DFT results

According to HSE06, barium pyrocarbonate (space group Pna21) has an electronic permittivity of 2.38, a lowest optical vibration at Γ of 42 cm⁻¹ and a highest vibration at Γ, with the longitudinal shift of 1855 cm⁻¹.

According to Boltzmann equation in PET-MAD, on a structure that the potential relaxed and DFT didn't, CsAuIn2Te4 (space group C2/c) (temperature: 300) has a mean width of the phonons, as a share of their frequency, at 300 K by the Boltzmann equation in a learned potential of 16.76 %.

According to Boltzmann equation in PET-MAD, on a structure that the potential relaxed and DFT didn't, ordered BeSe0.5S0.5 (space group I-42d) (temperature: 300) has a mean lattice thermal conductivity at 300 K by the Boltzmann equation in a learned potential of 53.59 W/(m K), a lattice thermal conductivity in its best direction at 300 K by the Boltzmann equation in a learned potential of 54.25 W/(m K), a lattice thermal conductivity in its worst direction at 300 K by the Boltzmann equation in a learned potential of 53.27 W/(m K), a ratio of the best direction's lattice thermal conductivity to the worst's at 300 K by the Boltzmann equation in a learned potential of 1.02, a mean lattice thermal conductivity with one isotope of each element at 300 K by the Boltzmann equation in a learned potential of 67.14 W/(m K) and a mean width of the phonons, as a share of their frequency, at 300 K by the Boltzmann equation in a learned potential of 0.26 %.

At the r2SCAN+rVV10 level, a (100)-oriented surface of LiAgHg2CdTe4 (space group P-42m) shows a surface energy of 0.42 J/m².